Computed values

| Crystal | Symmetry | Method | Result |
|---|---|---|---|
| tetragonal HfZrNi2Cu2Al2 | #115 | r2SCAN | volume-normalized absorption cross section of a small nanosphere in water (400–700 nm) 14 μm²/μm³; volume-normalized absorption cross section of a small nanosphere in water (700–1350 nm) 5.8 μm²/μm³ |
| tetragonal Hf3TaRu2 | #123 | r2SCAN | Hf 5d projected DOS at the Fermi level (states/eV per Hf atom) 0.58; Ta 5d projected DOS at the Fermi level (states/eV per Ta atom) 0.98; Ru 4d projected DOS at the Fermi level (states/eV per Ru atom) 0.23 |
| orthorhombic PbBiCu4FeS6 | #26 | r2SCAN | nearest-neighbour bond length d(Fe–S) 2.26 Å; nearest-neighbour bond length d(Cu–S) 2.27 Å; nearest-neighbour bond length d(Bi–S) 2.60 Å; nearest-neighbour bond length d(Pb–S) 3.01 Å |
| Y5PtAg4 | P4/mmm | r2SCAN | plasma energy ħω_p 4.85 eV; rms electron group velocity at EF 5.87 ×10⁵ m/s; λ × ρ0 12.8 ×10⁻¹⁶ Ω m²; ωp,min 4.56 eV; largest intraband plasma frequency 4.99 eV; figure of merit ρλ along the optimal transport axis 11.7 ×10⁻¹⁶ Ω m² |
| trigonal SrAl2SnSi | #156 | r2SCAN | plasma energy ħω_p 2.00 eV; rms electron group velocity at EF 5.00 ×10⁵ m/s; λ × ρ0 64.7 ×10⁻¹⁶ Ω m²; ωp,min 1.12 eV; largest intraband plasma frequency 2.32 eV; figure of merit ρλ along the optimal transport axis 50.3 ×10⁻¹⁶ Ω m² |
| monoclinic Li6FeV(CO3)2(PO4)2 | #6 | r2SCAN+U shifted to the HSE06 gap | RI (long-wavelength limit) 1.64; ε∞ 2.67; refractive index n (λ = 589 nm) 1.65; birefringence Δn at long wavelengths 0.084; birefringence at a wavelength of 589 nm 0.088; Abbe number Vd 60 |
| Cs3Sr2NpO6 | C2/m | r2SCAN+U | enthalpy of formation -2.6 eV per atom |
| Gd3AlCrS7 | P1 | r2SCAN | 24 component of the elastic stiffness tensor in Voigt notation 1.0 GPa; 25 component of the elastic stiffness tensor in Voigt notation -4.3 GPa; 26 component of the elastic stiffness tensor in Voigt notation 0.8 GPa; 34 component of the elastic stiffness tensor in Voigt notation -2.0 GPa; 35 component of the elastic stiffness tensor in Voigt notation 1.3 GPa; 36 component of the elastic stiffness tensor in Voigt notation -0.6 GPa |
| trigonal ZnIrF6 | #163 | r2SCAN | bulk modulus divided by modulus of rigidity 3.27; speed of longitudinal sound waves 3.32 km/s; transverse acoustic velocity 1.55 km/s; average sound velocity 1.74 km/s; Debye temperature (ΘD) 225 K; minimal lattice thermal conductivity (k_min) 0.67 W m-1 K-1 |
| trigonal La2PBr2 | #164 | r2SCAN+rVV10 | nearest-neighbour bond length d(La–P) 2.95 Å; nearest-neighbour bond length d(La–Br) 3.08 Å |
| tetragonal ScCrAsO6 | #102 | r2SCAN+U | occupation n_4p per As atom 1.1; normalized first moment of the occupied As 4p projected density of states about the VBM -6.13 eV; occupation n_2p per O atom 4.9; normalized first moment of the occupied O 2p projected density of states about the VBM -3.14 eV |
| hexagonal Sc3IrIn2Al3 | #189 | r2SCAN | electronic density of states at the Fermi level N(EF) 0.30 per eV per atom |
| tetragonal NpOS | #129 | r2SCAN | electronic density of states at the Fermi level N(EF) 0.046 per eV per atom |
| orthorhombic KTlPdBr4 | #47 | r2SCAN | r2SCAN gap without SOC 1.17 eV |
| tetragonal Zr2FeIr | #123 | r2SCAN | N(EF) including spin-orbit coupling 0.64 per eV per atom; cohesive energy including spin-orbit coupling 6.06 eV per atom |
| K2LaSbTe4 | P2/m | r2SCAN+rVV10 | average K Bader charge 0.79 e; average La Bader charge 1.74 e; average Sb Bader charge 0.76 e; average Te Bader charge -1.02 e |